PBE0-D3(BJ)/SMD//B3LYP-D4 predicts that the aqueous-phase germanium–silicon bond oxidation of GeH(SiH3)2-SiH3 (a model cluster for SiGe) with H2O2 as the oxidant and F⁻ present (3 further explicit waters, etchant at 1 mol/L, its parts already together, multistep oxidation) (remark: this method missed its lab check; the change with temperature is unreliable; ωB97M-V's barriers for Ge and SiGe are far above those from measured etch rates) has a per-bond log10 TST rate (rate in s⁻¹) for 1 M preassociated etchant at T = 80 °C of -1.7.
r2SCAN on HSE06 geometries gives the V_{O}-Mg_{Zr} associate in monoclinic zirconium oxide (P2_1/c) (charge -1, spin 1/2, on the O site with 3 Zr at a mean 2.09 Å, about C1 symmetry, nucleus: Zr with 6 O at 2.04 to 2.26 Å, with the most spin) (remark: hardly checked against measurements for such a metal; the orbital term is left out, and may be large; the isotropic part lacks core polarization; in a test radical the isotropic part was over 25% off the all-electron value) a b(⁹¹Zr) (axial hf coupling, A∥ = a + 2b) of -15.0 MHz.
r2SCAN on HSE06 geometries predicts that Al on Si's site next to interstitial H in ZrSiO4 (I41/amd) (charge +1, spin 1/2, about C1 symmetry, nucleus: Al with 4 O at 1.68 to 1.81 Å, part of the defect, 1.81 Å from the atom with the most spin) (remark: the isotropic part lacks core polarization) has a ²⁷Al Fermi contact coupling A_iso of -20.5 MHz and a ²⁷Al anisotropic hyperfine constant b (A∥ = a + 2b) of 1.18 MHz.
r2SCAN+rVV10//rev-vdW-DF2 gives the surface step H2* + Br* → HBr* + H* on an Mo(321) slab carrying 7.2 preadsorbed Br atoms per nm² (1.11 nm² cell) (remark: not checked against measurements) a reaction energy at infinite separation of the adsorbed species of 0.86 eV.
HSE06 predicts that a Ge_{Al} center in alpha-aluminium oxide (R-3c) (net spin 0 μB at charge +1 and 1 μB at charge 0) (remark: one charge is never the lowest (negative U)) has a mass-weighted displacement ΔQ between charge states +1 and 0 of 1.89 amu^½ Å and a ΔR_max between charge states +1 and 0 of 0.18 Å.
r²SCAN predicts that a Ga atom (bonded to 4 O; 3.47 Å from the defect) at an O vacancy with one H 3.5 Å away (charge -1; as H on metal; the missing O was bonded to 1 In and 3 Zn; the metals nearest to the vacant site are In at 1.6 Å, In at 1.8 Å, Zn at 2.0 Å, Zn at 3.6 Å and In at 3.9 Å) in a-InGaZnO4 model prepared by cooling at 270 K/ps (remark: not checked against measurements; a learned potential made the glass; metals trap two of the electrons, and in HSE06 such forms are almost never as stable as charge +1; includes a lasting rearrangement of the glass; without the cell's charged background, about 0.2 eV higher per unit of positive charge; with the core hole its sign may differ) has a Ga 1s binding energy shift without final-state effects, relative to the Ga average in the defect-free film of 0.18 eV and an initial-state gallium 1s core-electron binding energy minus that of the same atom without the defect of 0.05 eV.
r2SCAN+rVV10 predicts that a capacitor stack at 0 V (film: wurtzite Zn0.67Mg0.33O (0001), both electrodes: W-terminated WN (0001)) (8 cation planes thick, ordered alloy with zigzag chains of the rarer cation, NiAs-type WN strained to fit the film, single domain, planes counted from the interface that the polarization points away from) (remark: not checked against measurements; an interface reacted) has an out-of-plane polar cation–anion displacement in cation layer 1 of 0.99 Å, an out-of-plane polar cation–anion displacement in cation layer 2 of 0.64 Å, an out-of-plane polar cation–anion displacement in cation layer 3 of 0.63 Å, an out-of-plane polar cation–anion displacement in cation layer 4 of 0.61 Å, an out-of-plane polar cation–anion displacement in cation layer 5 of 0.60 Å and an out-of-plane polar cation–anion displacement in cation layer 6 of 0.59 Å.
r²SCAN predicts that interstitial O near the interface of Al2O3 on GaN(0001) (3.8 Å into the amorphous Al2O3 from interface 1, the Ga face, (0001), of GaN against Al2O3, bonded to 2 Al + 1 Ga at charge 0, bonded to 2 Al + 1 Ga at charge -2) (remark: one site in one model; a metastable level in HSE06; includes a wider rearrangement of the stack; the defect moves or rebonds away from this site; the same calculation in HSE06 missed its lab check) has a thermodynamic charge-state transition energy (-1/-2) from the valence band top of GaN of 0.16 eV.
DD-PBE0 on r2SCAN+rVV10 geometries gives BaTiO3 (perovskite, 8 f.u. cell, 1 In in place of Ti, 1 F in place of O) (lowest arrangement found, stress-free, space group P1) (remark: not checked against measurements) a calculated band-gap energy of 3.98 eV.
r²SCAN predicts that a P_{S} center in zinc-blende ZnS (charge +3, C1 symmetry, further mode above the host's phonon bands: the 2nd highest of 3 calculated, largest on an S with 4 Zn as neighbours) (remark: the defect has a further local mode, which wasn't calculated; the cell may be too small) has a mode frequency (harmonic) of 393 cm⁻¹.
transition-state theory on HSE06//r2SCAN+rVV10 with r2SCAN+rVV10's prefactor gives one Zn adatom on the clean monoclinic HfO2(-111) surface (remark: the same calculation in r2SCAN+rVV10 missed its lab check on barriers) a hop frequency per pathway in the easiest direction at 25 °C of 6.5e+11 s⁻¹ and a hop frequency per pathway in the easiest direction at 100 °C of 1.4e+12 s⁻¹.
r2SCAN+rVV10 gives La substituting for Hf paired with an O vacancy at the 180° domain wall on (110) in polar orthorhombic (Pca2₁) Hf0.5Zr0.5O2 (with the tetragonal pattern reversed and the polar layers in register, cations ordered in planes that alternate along c, charge +1, defect at (0, 0, 0) and (0.25, -0.25, -0.25) of the non-polar parent's cell, 3-fold O site, one defect per 74 Å² of wall) (remark: the defect changes its form as the wall passes) a distance from La to its nearest bonded neighbor at the lowest-energy domain-wall site of 2.22 Å, an AIM charge of La (Bader partitioning) at its optimal site at the domain wall of 2.13 e, a smallest La bond length, lower-energy domain of 2.21 Å and a Bader charge of La in its preferred domain of 2.13 e.
RPBE ΔSCF on r2SCAN+rVV10 geometries gives a C atom (in C4F2; bonded to C, and to 4 Ta of the surface) of reacted hexafluorobutadiene (split into 4 × F (on Ta) and C4F2 (on Ta)) on bare Ta(110) slab (coverage 0.81 per nm²) (remark: not checked against measurements; other products may be lower) a C 1s CLS (reference: C bonded to 2 F and C in C4F6 gas, adsorbate-free surface WF added) of -7.96 eV.
r²SCAN predicts that an O atom (bonded to 2 In and 1 Ga; 3.58 Å from the defect) at an O vacancy (charge +2; the missing O was bonded to 1 In, 1 Ga and 1 Zn; nearest metals Zn at 1.7 Å, Ga at 1.9 Å, In at 2.3 Å, Ga at 3.5 Å and Ga at 3.8 Å) in a-In–Ga–Zn–O with cation ratio In:Ga:Zn = 2:3:1 (remark: not checked against measurements; a learned potential made the glass; without the cell's charged background, about 0.2 eV higher per unit of positive charge; with the core hole its sign may differ) has an O 1s binding energy shift without final-state effects, relative to the O average in the defect-free film of 0.09 eV and an initial-state oxygen 1s core-electron binding energy minus that of the same atom without the defect of 0.08 eV.
r2SCAN ΔSCF gives an In atom (neighbours O at 2.10, 2.11, 2.14 and 2.20 Å; H at 1.83 Å; nearest metal In at 3.18 Å; 1.83 Å from the defect) at an O vacancy holding one H (charge +1; as H on metal; the missing O was bonded to 3 In and 1 Zn; nearest metals In at 2.1 Å, In at 2.2 Å, Zn at 2.2 Å, In at 2.4 Å and Ga at 2.9 Å) in a-In–Ga–Zn–O with cation ratio In:Ga:Zn = 3:1:1 (remark: not checked against measurements; a learned potential made the glass; without the cell's charged background, about 0.2 eV higher per unit of positive charge) an In 3d core-level binding energy shift relative to the In average in the defect-free film of 0.14 eV.
RPBE//rev-vdW-DF2 predicts that the surface reaction N(CH3)2_ads → CH3NCH2_ads + H_ads on NiSi(010) terminated by both Ni and Si atoms (axis convention b < a < c) (remark: the barrier may be too low, as DFT didn't follow the whole path) has an activation barrier relative to the adsorbed reactant of 0.66 eV.